Calculated properties

Compound; Symmetry; System; Functional; Remark; Result
MgMnSi; P4/nmm; -; rVV10; not the ground state; lowest optical phonon at the zone centre (negative if imaginary) 173.5 cm⁻¹
CdZn5S3Te3; P3m1; -; r²SCAN; -; "lowest optical phonon at the zone centre (negative if imaginary) 22.94 cm⁻¹; mean lattice thermal conductivity at 300 K 3.739 W/(m K); lattice thermal conductivity across the c axis at 300 K 4.519 W/(m K); mean lattice thermal conductivity at 300 K with a single isotope of each element 3.827 W/(m K)"
tetragonal Hf2SiGeO8; I-4m2, tetragonal; -; PBEsol; -; lowest optical phonon at the zone centre (negative if imaginary) 119.2 cm⁻¹
hexagonal Nb4GaSiN2; P-6m2, hexagonal; -; PBEsol; -; "lowest optical phonon at the zone centre (negative if imaginary) 96.34 cm⁻¹; resistivity from phonons at 300 K (in the basal plane) 24.96 μΩ cm; resistivity from phonons at 300 K (along c) 83.20 μΩ cm; electron-phonon coupling constant λ 0.700; electrons' mean free path at 300 K 4.085 nm"
cubic BaSrAgBi; F-43m, cubic; -; PBEsol; -; lowest optical phonon at the zone centre (negative if imaginary) 52.20 cm⁻¹
triclinic BaCu2TiTe3Se; P1, triclinic; -; r²SCAN; -; lowest optical phonon at the zone centre (negative if imaginary) 24.46 cm⁻¹
orthorhombic SrSnO3; Imma, orthorhombic; under +2.25% shear between [010] and [100]; r²SCAN+D3(BJ); -; "lowest optical phonon at the zone centre (negative if imaginary) 59.35 cm⁻¹; mean electronic relative permittivity 3.948; long-wavelength refractive index (mean over directions) 1.987"
tetragonal HfPdCuGa2; I-4m2, tetragonal; -; PET-OMat-S (machine-learned potential); -; lowest optical phonon at the zone centre (negative if imaginary) 70.92 cm⁻¹
monoclinic Ti2Pd3; C2/m, monoclinic; -; HSE06; doubtful: it relaxed to a cell whose proportions differ from the given one's by over 8%; lowest optical phonon at the zone centre (negative if imaginary) 116.0 cm⁻¹
trigonal InAl2N3; P3m1, trigonal; -; SevenNet-l3i5 (machine-learned potential); -; lowest optical phonon at the zone centre (negative if imaginary) 61.10 cm⁻¹
NbFeNiSi2; I-4m2; on the lattice of ZrFeNiSi2; MACE-MPA-0 (machine-learned potential); -; lowest optical phonon at the zone centre (negative if imaginary) 65.79 cm⁻¹
monoclinic Cu2CdSiSSe3; Cm, monoclinic; uniaxial [100] strain of -0.8%; r²SCAN; -; lowest optical phonon at the zone centre (negative if imaginary) 49.48 cm⁻¹